LAK with a full core hole on r²SCAN geometries run on a-InZnO (In:Zn = 1:3), O atom (neighbours Zn at 1.96 Å (which has 4 O), Zn at 2.00 Å (5 O), In at 2.10 Å (5 O), In at 2.47 Å (6 O)), defect-free, melt-quenched sample 7, broadened by 1 eV, energy scale aligned to the experimental peak of ZnO (remark: not checked against measurements; a learned potential made the glass) finished: peak cross-section of the O K-edge absorption (1st of 3 peaks) = 1.11 Mb, peak cross-section of the O K-edge absorption (2nd of 3 peaks) = 0.80 Mb, peak cross-section of the O K-edge absorption (3rd of 3 peaks) = 0.41 Mb